crystal; space group; case; method; remark; result
α-Al2O3; R-3c; substitutional tantalum impurity at the aluminum site, total magnetization (μB): 3 for q = -1, 2 for q = -2; r2SCAN; -; "mass-weighted lattice relaxation ΔQ between the -1 and -2 charge states 6.38 amu^½ Å; maximum displacement of any atom between the q = -1 and q = -2 geometries 1.08 Å"
bixbyite In2O3; Ia-3; substitutional cobalt impurity at the indium site, charge -1, spin 3/2, on the In site with 6 O at a mean 2.19 Å, about C2 symmetry, nucleus: In with 6 O at 2.15 to 2.21 Å, 3.33 Å from the atom with the most spin, mean of 2 alike; r2SCAN on HSE06 geometries; -; "¹¹⁵In nuclear quadrupole coupling constant 140 MHz; local spin population from Voronoi analysis 0.000 electrons"
gaseous TaCl2(OEt); -; name: dichloro(ethoxo)tantalum; binary-encounter-Bethe (BEB) theory on G0W0 levels//ωB97X-D3(BJ); "not checked against measurements; spin-contaminated"; "maximum total electron ionization cross section σ_max 19.7 Å²; E(σ_max) for electron-impact ionization 70 eV"
α-cristobalite SiO2(101) with 4.9 single silanols per nm²; -; band of the O-H stretch of hydrogen-bonded OH bonded to Si (one mode per cell) at the reacting site before the step O-Ru(C5H5)* + H2O → O-Ru(OH)* + CpH (earlier: RuCp2 binds at O-H and loses Cp as CpH), 1.6 nm² cell; rev-vdW-DF2; -; mean bond distance of the stretching bonds 0.990 Å
monoclinic ZrO2; P21/c; N on O's site next to Sr on Zr's site, charge +2, spin 1/2, on the O site with 3 Zr at a mean 2.09 Å, about C1 symmetry, nucleus: Zr with 7 O at 2.01 to 2.32 Å and 1 N at 2.63 Å, 2.63 Å from the atom with the most spin; PBEsol on HSE06 geometries; -; "⁹¹Zr nuclear quadrupole coupling constant (NQCC) 53.0 MHz; local spin population from Voronoi analysis 0.003 electrons"
diamond cubic Si; -; sulfur–platinum defect pair (S_Si–Pt_Si), charge +1, spin 1/2, about C1 symmetry, nucleus: Si with 4 Si at 2.35 to 2.37 Å, 5.97 Å from the atom with the most spin; PBEsol on HSE06 geometries; the isotropic part lacks core polarization; "A_iso(²⁹Si) -14.5 MHz; anisotropic HF interaction constant b for ²⁹Si (defined by A∥ = a + 2b) -2.42 MHz"
amorphous HfO2 on amorphous SiO2; -; "O atom (bonded to 3 Hf at 2.06 to 2.12 Å; 3.6 Å from the defect's centre; 2.0 Å into the amorphous HfO2 from the interface) at an O vacancy with added H (charge +1; at the interface) in a stack"; r2SCAN ΔSCF on HSE06 geometries; "atoms' shifts narrowly missed their lab check; one small model of the interface"; O 1s core-level shift with respect to the mean binding energy in the interior of a-HfO2 without the defect 0.41 eV
rutile SnO2; P4_2/mnm; nitrogen–nitrogen defect pair (N_O–N_O), charge +1, spin 1/2, about C1 symmetry, nucleus: Sn with 5 O at 2.05 to 2.07 Å and 1 N at 2.23 Å, 3.24 Å from the atom with the most spin; PBEsol on HSE06 geometries; "this charge is never the stable one; the isotropic part lacks core polarization"; "a_iso(¹¹⁹Sn) -888 MHz; anisotropic part (A∥ − a)/2 of the ¹¹⁹Sn hyperfine interaction -38.0 MHz"
individual H atom on the (0001) surface of Zr; -; -; PBEsol; -; "adatom–Zr bond length (shortest) at the most stable site 2.10 Å; adsorption height at the most stable site, measured from the clean surface's topmost atom 1.14 Å; unsigned Hirshfeld spin moment of the adatom in its ground-state adsorption site 0.00 Bohr magnetons; hcp-site energy referenced to the fcc site -0.063 eV"
a single Cl adatom on Ni(100); -; -; RPBE; not checked against measurements; adatom binding energy relative to the free atom (negative = bound) -3.349 eV
MgZnO2 (Pmc21) with Zr on 3.12% of the Mg sites (6.6×10²⁰ cm⁻³); -; ordered alloy, periodic array of neutral dopants, at the undoped r2SCAN lattice, no spin-orbit coupling; LAK on r2SCAN geometries; not checked against measurements; Fermi level position above the CBM (pristine host, same electron density, compensating jellium) 1.087 eV
Ni(iPr-dad)2 adsorbed on Al/Ni-terminated NiAl(110) precovered with 1.8 CH3CH(CH2)CH3 per nm²; -; 1.64 nm² cell, iPr-dad: 1,4-diisopropyl-1,4-diazabutadiene; rev-vdW-DF2; -; "maximum C-C bond length within the adsorbate 1.53 Å; longest Ni-N bond length in the adsorbate 1.89 Å; longest C-N bond length in the adsorbate 1.47 Å"
amorphous In-Ga-Zn oxide (In:Ga:Zn = 3:2:1); -; "In atom (bonded to 5 O and 1 H; to 6 O without the defect; 2.26 Å from the defect) at an O vacancy holding one H (charge +1; as H on metal; the missing O was bonded to 2 In, 1 Ga and 1 Zn; nearest metals Ga at 1.9 Å, Zn at 2.1 Å, In at 2.3 Å, In at 2.7 Å and In at 3.2 Å)"; HSE06 on r2SCAN geometries; "such values missed their lab check, which had only other elements; a learned potential made the glass"; ¹¹⁵In quadrupole coupling C_Q (eQV_zz/h) 309 MHz
a-Ga-Zn-O (cation ratio Ga:Zn = 1:2); -; Zn atom (bonded to 4 O at 1.86 to 2.05 Å), quenched structure 5, no defects; HSE06 on r2SCAN geometries; "such values missed their lab check; a learned potential made the glass; the sign means little, as η is near 1"; QCC C_Q for Zn-67 21.3 MHz
formation of neutral [Ca(C2H6O7P2)(H2O)5] and H⁺ from the [Ca(C2H7O7P2)(H2O)5]⁺ cation in water; -; ligand, in any protonation state: 1-hydroxyethane-1,1-diphosphonate; r2SCAN-D4/SMD//B3LYP-D4 with 12 explicit outer waters; "the same calculation in ωB97M-V/SMD missed its lab check; the method's mean absolute error on like measurements is 2.6 log units"; pKa value at 25 °C 0.4
Si3N4(0001) (β phase) covered by NH2 at 6.0 per nm² and NH at 6.0 per nm²; -; "etch step (*N)SiF3 + HCl(g) + H2O(g) → *NH + H2O(g) + SiClF3(g) (HCl breaking the last Si-N back bond, with H2O as the proton's relay; once the site has reacted with 2 HF; the site also has a dative bond), cell area 1.50 nm²"; r2SCAN+rVV10; "other bonds change too; the reference surface relaxed to a lower form; the saddle covers only a later part of the step"; "change in zero-point energy from the adsorbed state to the transition state -0.15 eV; zero-point contribution to the energy of the transition state above the separated reactants 0.13 eV"
free-standing (111) slab of polar orthorhombic (Pca21) ZrO2 with 6 cation layers; -; polar axis c, with 1 × (OH⁻ added on the positive face and H⁺ added on the negative face), doped with 1 Ti for Zr per 46 Å² cell, dopants in the outermost cation layer at the polarization's positive face; PBEsol on r2SCAN+rVV10 geometries; the same calculation in r2SCAN+rVV10 missed its lab check; ΔE_seg(Ti) referenced to the slab centre (favourable if < 0) -0.325 eV per Ti
Mg₁ on bare anatase TiO2(101); -; -; rev-vdW-DF2; "the same calculation in r2SCAN+rVV10 missed its lab check on metal adatoms; the adatom is metastable, as it's lower once it enters or rearranges the surface; it lies within the top layers, so is no ordinary adatom"; adatom binding energy relative to the free atom (negative = bound) -2.777 eV
the reaction cyclo[C(O)CHCHCHCHCH]* → cyclo[CCHCHCHCHCH]* + O* on Rh(100); -; -; optB88-vdW//rev-vdW-DF2; the same calculation in rev-vdW-DF2 missed its lab check; forward activation barrier from the adsorbed reactant 1.55 eV
gas-phase reaction NbF5(PH3) → NbF5 + PH3; -; -; a collision-limit estimate on PBE0-D3(BJ); not checked against measurements; "log₁₀ of the upper-bound high-pressure-limit rate coefficient in s⁻¹ at 200 °C 11.5; log₁₀ of the upper-bound high-pressure-limit rate coefficient in s⁻¹ at 300 °C 12.4; log₁₀ of the upper-bound high-pressure-limit rate coefficient in s⁻¹ at 400 °C 13.0"
decomposition of surface-bound Al(CH3)3Cl to surface-bound Al(CH3)3 and chlorine adatom on W(110); -; -; harmonic transition-state theory on RPBE//rev-vdW-DF2; "only an estimate, as no saddle converged; further bonds break past the saddle"; log10(k_rev/s⁻¹) at 300 °C, per site at unit coverages 11.7
diffusion of the pair of substitutional Cl and a vacancy on Ru sites along the Σ5 (210)[001] symmetric tilt grain boundary in CsCl-type RuAl; -; -; r2SCAN; "not checked against measurements; may depend on the cell's width"; "migration barrier along [001] 1.87 eV; lowest activation energy for migration along the boundary minus that in the bulk -0.42 eV; migration barrier in the easiest direction minus the bulk's, plus the segregation energy -2.18 eV"
cubic ZnS; -; argon at an interstitial site; r2SCAN with HSE06 band edges; "the carriers may be the host's own; a lower state may be missing"; zero-phonon line for electron capture in charge state +2 1.98 eV
interstitial O near the interface of amorphous HfO2 on amorphous In3GaZn2O8; -; 1.4 Å into the amorphous HfO2 from interface 2, bonded to 2 Hf + 1 O at charge 0, bonded to 2 Hf + 1 Zn at charge -2; HISS; "one site in one model; the defect moves or rebonds away from this site; not converged with the cell's size; the same calculation in HSE06 missed its lab check"; (0/-2) charge transition level above the VBM of amorphous In3GaZn2O8 2.42 eV
amorphous GeS2; -; reaction S-S + HCl → S-Cl + H-S of one molecule with one S-S bond, at one 2.06 Å bond picked for a low product, with the attacked S bonded to 1 S and 1 Ge, and the leaving S to 1 S and 1 Ge at an angle of 114° to the bond; r2SCAN+rVV10; "barely checked against measurements; a learned potential made the glass; probably about 0.2 eV too low, to judge by coupled cluster on molecules"; "transition-state energy relative to the gas-phase molecule and pristine glass 1.61 eV; activation energy E_a from the lowest-energy pre-reaction state at the bond 2.06 eV"
a-In–Ga–Zn–O with cation ratio In:Ga:Zn = 3:1:2; -; "metal with a share of the trapped electrons at an O vacancy holding one H (charge -1; with two electrons trapped on metals)"; r2SCAN; "such values missed their lab check, which had only other elements; a learned potential made the glass; most sites may ionize in a larger cell; some sites aren't minima in HSE06; some sites include a lasting rearrangement of the glass; most sites are probably less stable than at charge +1"; "mean abs(C_Q) of ¹¹⁵In over 4 sites coordinated by 4 O and 1 H 262 MHz; mean magnitude of the ¹¹⁵In quadrupolar coupling constant C_Q over the 7 sites coordinated by 5 O 239 MHz"
a single Co adatom on Ag(111) under 3% of biaxial compression; -; -; PBEsol; not checked against measurements; minimum activation energy for surface diffusion by hopping 0.054 eV
V_O defect in the vicinity of the interface between a-Al2O3 and the (001) surface of SnO; -; in the SnO, 2.7 Å away from interface 1; HSE06+D3(BJ); "one site in one model; one charge is only metastable; includes a wider rearrangement of the stack; a lower state of another sort isn't counted; this method missed its lab check"; "defect transition level (+2/+1) above E_V of SnO 1.09 eV; defect transition level (+2/0) above E_V of SnO 1.01 eV"
wurtzite ZnO doped with In (8.33% of cation sites), charge-compensated by cation vacancies (4.17% of cation sites); -; fully relaxed, single Zn42In4O48 SQS; r2SCAN; the same calculation in r2SCAN+rVV10 missed its lab check; "ε_∞ perpendicular to c 4.38; high-frequency dielectric constant parallel to the c axis 4.43"
fluorinated monoclinic HfO2(-111) surface with 18.3 F atoms per nm²; -; one impact of a neutral 25 eV Xe atom, normally incident, aimed 1.14 Å from F at height 1.0 Å and 1.30 Å from Hf at depth 0.5 Å, substrate temperature 0 K, depths relative to the highest substrate atom, negative above it; r2SCAN molecular dynamics; "the total energy wasn't well conserved; one trajectory, not a mean"; "change in potential energy ΔU at t = 66.1 fs 11.93 eV; change in potential energy ΔU at t = 90.1 fs 13.80 eV; change in potential energy ΔU at t = 165.1 fs 14.35 eV; change in potential energy ΔU at t = 222.1 fs 10.58 eV; change in potential energy ΔU at t = 249.1 fs 9.36 eV; change in potential energy ΔU at t = 303.1 fs 8.28 eV"
clean AlN (10-10); -; "reaction Al(CH3)3(g) → Al(CH3)2* + CH3* (dissociative adsorption; Al(CH3)2 goes to the N atom and CH3 to the Al atom) at two top atoms that face each other across a trough (bare Al and bare N), surface supercell of 1.23 nm²"; r2SCAN+rVV10; -; "d(Al-N) of the new bond, product 1.92 Å; d(C-Al) of the new bond, product 1.98 Å"
thermal ALD of Cu on Cu(111) from [Cu(iPr-amd)]2, then B2H6; -; doses: 10 Pa for 2 s then 100 Pa for 10 s, with 5 s purges, iPr-amd: N,N'-diisopropylacetamidinate; a mean-field microkinetic model on rev-vdW-DF2 (worse than guessing on published processes); "this model missed its lab check; the precursor already loosens a ligand as it lands; the model has no sink for the precursor's carbon, so any that stays limits growth; the film may be impure; the window has gaps"; low-temperature edge of the ALD window for temperatures scanned from 50 to 400 °C 50 °C